Calculated properties

## 1L α-In₂Se₃ (octahedral In down)/Cd(10-10)
r2SCAN+rVV10 results
vacuum level change (sheet-covered minus bare surface): -0.279 eV